Computed values

When the ligand transfer O* + COCl2 → O-COCl* + Cl*, which hands Cl to a top Hf atom (originally bonded to 6 O) on clean m-HfO2(-111) (1.31 nm² supercell) is calculated with r²SCAN+rVV10, the bond length of the newly formed Cl–Hf bond in the product state is 2.43 Å and the bond length of the newly formed C–O bond in the product state is 1.28 Å.